Calculated properties

| compound | system | functional | remark | result |
|---|---|---|---|---|
| C diffusion into the Sc-terminated ScSi(010) surface | axes c < a < b, 1.7 C atoms/nm², from its most stable site up to 2.15 Å deep to that 2.15 to 4.3 Å deep | r2SCAN+rVV10 on rescaled rev-vdW-DF2 geometries | not checked against measurements; a host atom moved far off its site | zero-point-exclusive overall barrier height 1.65 eV |
| transition state of the gas-phase insertion Ti(N(CH3)2)2Cl2 + SiCl2 → Ti(N(CH3)2)2(SiCl3)Cl | singlet path | ωB97X-D3(BJ) | - | length of the Ti-Cl bond being cleaved 2.38 Å; MBO(Ti–Cl) for the breaking bond 0.71; d(Ti–Si) of the forming bond 2.86 Å; Mayer bond order of the forming Ti-Si bond 0.36; d(Si–Cl) of the forming bond 2.51 Å; Mayer bond order of the forming Si-Cl bond 0.47 |
| GaN | Fe–Be defect pair (Fe(Ga)–Be(Ga)), charge -1, spin 5/2, about C1 symmetry, nucleus: Ga with 4 N at 1.94 to 1.96 Å, 3.24 Å from the atom with the most spin | DD-PBE0 on HSE06 geometries | - | nuclear quadrupole coupling constant (NQCC) of gallium-69 2.39 MHz; ∫(ρ↑ − ρ↓) dV over the atom's Voronoi cell 0.009 electrons |
| a-In-Zn-O (cation ratio In:Zn = 5:1) | O atom (bonded to 2 In and 1 Zn; to 2 In and 2 Zn without the defect; 2.58 Å from the defect) at an O vacancy with one H 2.1 Å away (charge -1; as H on metal; the missing O was bonded to 3 In; the metals nearest to the vacant site are In at 1.7 Å, In at 1.8 Å, In at 2.2 Å, In at 3.6 Å and In at 3.9 Å) | r2SCAN | not checked against measurements; a learned potential made the glass; the structure isn't a minimum in HSE06; metals trap two of the electrons, and in HSE06 such forms are almost never as stable as charge +1; without the cell's charged background, about 0.2 eV higher per unit of positive charge; with the core hole its sign may differ | ΔEB(O 1s, initial state) with respect to the pristine-film O average -0.15 eV; O 1s binding energy shift without final-state effects, relative to the same atom in the absence of the defect -0.25 eV |